Calculated properties

Crystal & Symmetry & System & Theory & Remark & Result \\
\hline
bare RuAl(110) & - & N atom (bonded to N) of intact adsorbed N2, coverage 1.00 per nm² & r2SCAN+rVV10 & - & bond length N-N 1.11 Å; height above the adsorbate-free surface's top heavy atom 3.2 Å \\
wurtzite AlN & P63mc & interstitial N, charge +1, Cs symmetry & HSE06 at r2SCAN's lattice & - & bond length N-N (at the defect) 1.262 Å \\
adsorbate-free Ir(111) & - & N atom (in N2; bonded to N, and to Ir of the surface) of reacted N2O (split into N2 (on Ir) and O (on Ir)), surface concentration Γ = 0.98 nm⁻² & r2SCAN+rVV10 & other products may be lower & bond length N-N 1.11 Å; bond length N-Ir (to the surface) 1.93 Å; height above the adsorbate-free surface's top heavy atom 2.1 Å \\
hydroxylated monoclinic HfO2(-111), with 2.3 terminal OH and 2.3 bridging OH per nm² & - & N atom (bonded to N and C; accepting an H bond from O) of intact adsorbed benzotriazole, coverage 0.76 per nm² & r2SCAN+rVV10 & - & bond length N-N 1.30 Å; bond length N-C 1.36 Å; hydrogen-bond length from H to its acceptor (accepted from O) 1.88 Å; height above the adsorbate-free surface's top heavy atom 1.4 Å \\